| Crystal | Space group | Theory | Remark | Calculated energy band gap [eV] |
|---|---|---|---|---|
| Fr2CrS2 | #72 | HSE06 hybrid DFT | - | 2.25 |
| Nb2Ni9Zn | #123 | r2SCAN meta-GGA | - | 0.00 |
| KTbGeS4 | #4 | HSE06 hybrid DFT | 4f levels left out | 3.43 |
| I-copper tungsten selenide | - | HSE06 hybrid DFT | - | 1.96 |
| Hf2Pd2GaBi | I-42d | HSE06 hybrid DFT | - | 0.49 |
| C14H21NO4 | #2 | HSE06 hybrid DFT | - | 3.59 |
| ZnGa2Se3S | #1 | HSE06 hybrid DFT | - | 2.70 |
| RbKEu2Bi2 | #99 | HSE06 hybrid DFT | - | 1.19 |
| Fr2MnS2 | #72 | HSE06 hybrid DFT | - | 2.93 |
| Na2CdUSe4 | P2/m | HSE06 hybrid DFT | - | 2.32 |
| Sc2Al2Ge2C | #139 | HSE06 hybrid DFT | - | 0.00 |
| VMoO2 | #7 | HSE06 hybrid DFT | - | 0.00 |